Q: What does r²SCAN give for oxygen on Be(0001)?
A: The ΔE_ads(O, θ = 1/4 ML) is -3.98 eV and the oxygen adsorption energy for the coverage step from 1/4 to 1/2 ML is -3.72 eV.

Task: estimate the PET-MAD (a learned potential, free layers: 1, layers: 3) result for oxygen on a monolayer of Pt on Ag(111) at +3% strain.
Answer: ΔE_ads(O, θ = 1/4 ML) -3.07 eV, oxygen adsorption energy for the coverage step from 1/4 to 1/2 ML -2.08 eV, differential O adsorption energy from 1/2 to 1 ML -0.468 eV and vertical vibrational frequency of oxygen at a coverage of 1/4 monolayer 300 cm⁻¹

Task: estimate the the mean of r²SCAN and BEEF-vdW result for oxygen adsorbed on a single atomic layer of ruthenium over zinc on silver (111) subjected to -2% strain.
Answer: ΔE_ads(O, θ = 1/4 ML) -3.47 eV, oxygen adsorption energy for the coverage step from 1/4 to 1/2 ML -3.14 eV, differential O adsorption energy from 1/2 to 1 ML -2.30 eV, adsorbate-induced work function change at 1/4 ML 0.20 eV, vertical vibrational frequency of oxygen at a coverage of 1/4 monolayer 479 cm⁻¹ and energy change ΔE for reversing the order of the top two layers beneath an oxygen adlayer 0.25 eV atom⁻¹

Task: estimate the HSE06 result for atomic oxygen on a -4.9% strained W(110) surface.
Answer: ΔE_ads(O, θ = 1/4 ML) -4.05 eV, oxygen adsorption energy for the coverage step from 1/4 to 1/2 ML -3.88 eV and differential O adsorption energy from 1/2 to 1 ML -3.41 eV